Simulation summary

anatase TiO2 co-doped with 1 Al on Ti and 1 Cl on O sites per 8 formula units, lowest in energy of the arrangements tried, cell shape and volume relaxed, space group P1, parent anatase cell axes with a ≤ b
functional: DFT-LDA
remark: the same calculation in PBEsol on the r2SCAN+rVV10 structure missed its lab check
optical permittivity along a: 6.43
optical permittivity along b: 6.16
optical permittivity along c: 5.94

asymmetric 48.9° grain boundary (1 -4 0)/(-10 -2 7) (Σ51) in fluorite AuAl2
functional: DFT (r2SCAN)
excess volume per area: 0.21 Å
shortest Al-Al distance: 2.57 Å
shortest Al-Au distance: 2.44 Å
shortest Au-Au distance: 2.72 Å

coherently strained Zn film on a WS2 monolayer, film thickness of 3 monolayers
functional: r2SCAN+rVV10
work function: 4.46 eV
shortest distance from the first layer to substrate S: 2.49 Å
Bader charge per atom of the first layer: 0.15 e
magnitude of the top layer's Hirshfeld spin moment per atom: 0.00 μB

amorphous Al2O3 with 7.2×10¹⁴ OH/cm², reaction O-H* + MoOCl4 → O-MoOCl3* + HCl at a full inhibitor layer of acetic acid (bound by AcOH + OH* → C2H3O2* + H2O; 5.4 per nm²), less one molecule per cell,, 1.11 nm² surface unit cell, gas-phase pressure of 10 Pa
functional: transition-state theory on optB88-vdW//r2SCAN+rVV10
remark: not checked against measurements; a surface atom is drawn up, over an unknown barrier; an unconfirmed saddle; one patch of a glass that a learned potential made; the reference layer relaxed to a lower form; the slab has a lower form; with estimated vibrations
Arrhenius activation energy of the reaction from the adsorbed state (400 °C): 1.76 eV
log10 of the rate constant of the reaction from the adsorbed state in s⁻¹ (400 °C): 0.0
log10 of the reverse rate constant in s⁻¹ (400 °C): 10.7
log10 of the reaction probability per collision (400 °C): -9.3

chlorine incorporated in place of oxygen in an amorphous In-Ga-O network (In-to-Ga ratio of 1 to 2), site: O, original bonds: O–Ga 1.84 Å, O–Ga 1.88 Å, O–In 2.17 Å
functional: DD-PBE0
remark: a learned potential made the glass; not checked against measurements; one site in one model; includes a lasting rearrangement of the glass
transition level below conduction band (+1/-1): -0.16 eV

α-cristobalite SiO2(101) with 4.9 single silanols per nm², reaction O-Zr(NMe2)3* + H2O → O-Zr(NMe2)2(OH)* + HNMe2 (co-reactant's ligand exchange; following O-H* + Zr(NMe2)4 → O-Zr(NMe2)3* + HNMe2; the grafted Zr is bonded to one O and one OH of the surface), 1.63 nm² cell
functional: r2SCAN+rVV10
remark: not checked against measurements; other bonds change too; the starting surface has a lower form
reaction energy (from the separated reactants to the separated products): -1.51 eV
reaction energy (from the separated reactants to the adsorbed products, before desorption): -1.43 eV

the gas-phase reaction RhCl(CO)2 + NH3 → Rh(NH2)(CO)2 + HCl
functional: ωB97M-V//PBE0-D3(BJ)
remark: not checked against measurements
reaction enthalpy at 298 K: 89.6 kJ/mol
Gibbs energy of reaction at 298 K and 1 bar: 91 kJ/mol
Gibbs energy of reaction at 500 K and 1 bar: 92 kJ/mol
Gibbs energy of reaction at 700 K and 1 bar: 92 kJ/mol

0.781 at.% Sb-substituted Si (Fd-3m, impurity density 3.9×10²⁰ cm⁻³), periodically repeated neutral dopants, lattice constants fixed at the undoped r2SCAN values, no SOC
functional: DFT (r2SCAN)
remark: the same calculation in HSE06 missed its lab check
optical effective mass (undoped host with as many electrons in rigid bands): 0.337 m_e
unscreened plasma energy (undoped host with as many electrons in rigid bands): 1.26 eV

diamond cubic Si, interstitial Ir atom, charge 0, spin 1/2, about Cs symmetry, nucleus: Si with 4 Si at 2.35 to 2.36 Å, 8.12 Å from the atom with the most spin, mean of 2 alike
functional: r2SCAN on HSE06 geometries
net spin on the atom (in its Voronoi cell): 0.012 electrons

amorphous In-Ga-Zn oxide (In:Ga:Zn = 2:1:2), O atom (bonded to 2 In, 1 Ga and 1 Zn; 2.68 Å from the defect) at an O vacancy holding one H (charge -1; as H on metal; the missing O was bonded to 2 In and 2 Zn; nearest metals Zn at 2.0 Å, In at 2.1 Å, In at 2.3 Å, Zn at 2.4 Å and Ga at 2.7 Å)
functional: HSE06 on r2SCAN geometries
remark: such values missed their lab check; a learned potential made the glass; it may ionize in a larger cell; metals trap two of the electrons, and in HSE06 such forms are almost never as stable as charge +1
quadrupole coupling C_Q of ¹⁷O: 3.51 MHz

gas-phase reaction Pt(CH2CHCH2)2 → Pt + CH2CHCH2CH2CHCH2
functional: ωB97M(2)//PBE0-D3(BJ)
remark: not checked against measurements; spin-orbit coupling is treated only roughly; a ground state's spin is unsure
reaction enthalpy at 298 K: 386.4 kJ/mol

Au ad-cluster of 4 atoms on Mo(110), unreacted on the surface
functional: RPBE
remark: the same calculation in r2SCAN+rVV10 missed its lab check; a larger cell may hold a lower, longer shape
energy of the heaped or upright form less the flat-lying form: 0.73 eV

zinc and silicon co-doped AlN, hexagonal BN-like polymorph with planarity enforced, 8.33% and 8.33% of cation sites respectively, lattice-matched in plane to wurtzite (0001), biaxially strained by -1%, one SQS supercell (Al40Zn4Si4N48)
functional: r2SCAN+rVV10
effective coordination number of N: 3.3
mean bond length of N: 1.792 Å

(102) Rh2Si surface (Pnma, no. 62), outer planes as cut: Rh/Rh/Rh/Rh at depths of 0.0/0.5/0.9/1.1 Å, axes: 5.5 × 3.9 × 7.4 Å
functional: optB88-vdW//rev-vdW-DF2
remark: not checked against measurements
work function: 5.0 eV

gaseous Pt(CO)2(PF3), name: dicarbonyl(trifluorophosphine)platinum
functional: ωB97M-V without VV10//ωB97X-D3(BJ)
dipole moment: 0.59 D

2H-MoS2 (P63/mmc), interstitial H next to interstitial H, 2H polytype, at the measured lattice, charge 0, atom: S with 3 Mo at 2.38 to 2.40 Å, 2.2 Å from the defect
functional: r2SCAN ΔSCF
remark: such values missed their lab check, which had only other elements
core-level S 2p binding-energy shift (relative to the perfect crystal): 0.07 eV
initial-state part of the S 2p shift (relative to the perfect crystal): 0.05 eV
final-state (screening) part of the S 2p shift (relative to the perfect crystal): 0.02 eV

perovskite-type CaZrO3, (111)-oriented film under 0% biaxial strain, space group P21/c, pseudocubic setting with a ≤ b ≤ c
functional: DFT-LDA
remark: not checked against measurements
lattice constant a: 3.932 Å
lattice constant b: 3.981 Å
lattice constant c: 3.981 Å
volume per formula unit: 62.30 Å³
mean bond angle at the anions that join octahedra: 144.3 degrees
largest deviation of a cell angle from 90°: 0.8 degrees

reaction Ru(C6H6)* → Ru(cyclo[CCHCHCHCHCH])* + H* on Ru(0001)
functional: RPBE//rev-vdW-DF2
remark: this method puts whole depositions too far uphill
reaction energy (each species adsorbed separately): 0.59 eV

clean TiN(100), surface Ti atom (bonded to 5 N, and to F of the adsorbate; 0.1 Å below the adsorbate-free surface's top heavy atom) beside reacted hexafluoroacetylacetone (enol) (split into C5H2F5O2 (on Ti) and F (on Ti)), surface coverage 0.86 nm⁻²
functional: r2SCAN ΔSCF on r2SCAN+rVV10 geometries
remark: its lab check passed, but had no case like this; its calibration, in a metal, may not carry over; other products may be lower
core-level Ti 2p3/2 binding energy (from the Fermi level, calibrated to one measured line): 454.87 eV

H_O (one H on an O site) in amorphous In-Ga-Zn oxide with In:Ga:Zn = 10:1:1, site neighbors: 2 × In and 1 × Ga, 3-site mean, Fermi level: CBM, references: ½O2, ½H2
functional: hybrid DFT (HSE06)
remark: a learned potential made the glass; not checked against measurements
formation energy (charge +1): 2.94 eV

pre-reactive complex for the protonolysis reaction NbI5 + N2H4 → Nb(NH2NH)I4 + HI in the gas phase, spin-zero state
functional: ωB97M-V//ωB97X-D3(BJ)
remark: not checked against measurements
enthalpy at 298 K relative to the separated reactants: -120.0 kJ/mol

gas-phase reaction AlEtCl2 → AlHCl2 + C2H4
functional: r2SCAN-D4//PBE0-D3(BJ)
remark: the same calculation in ωB97M-V missed its lab check
activation enthalpy at 298 K (one step): 137.6 kJ/mol

amorphous Si2N2O surface model with NH2, OH and NH groups at respective areal densities of 1.7, 3.4 and 3.4 nm⁻², reaction N-H* + Hf(NMe2)4 → N-Hf(NMe2)3* + HNMe2 (Hf(NMe2)4 = tetrakis(dimethylamido)hafnium), A = 1.18 nm² per cell
functional: rev-vdW-DF2//r2SCAN+rVV10
remark: r2SCAN+rVV10 missed its lab check on barriers; its edge-sharing tetrahedra may be unusually reactive; one patch of a glass that a learned potential made; the saddle may be that of another motion; the slab has a lower form
transition-state energy (relative to the separated reactants): -0.85 eV

bare Cu(111) surface, reaction RuO4 → RuO3* + O* at a full inhibitor layer of ethanol (bound by EtOH → C2H5O* + ½ H2; 4.7 per nm²), less one molecule per cell,, 1.48 nm² surface unit cell, gas-phase pressure of 10 Pa
functional: transition-state theory on r2SCAN+rVV10
remark: not checked against measurements; an unconfirmed saddle; the inhibitors move aside, over an unknown barrier; with estimated vibrations
Arrhenius activation energy of the reaction from the adsorbed state (250 °C): 0.62 eV
log10 of the prefactor of the reaction from the adsorbed state in s⁻¹ (250 °C): 13.2
log10 of the rate constant of the reaction from the adsorbed state in s⁻¹ (250 °C): 7.3
log10 of the reverse rate constant in s⁻¹ (250 °C): 8.5
log10 of the forward rate per site in s⁻¹, ignoring the reverse reaction (250 °C): 4.3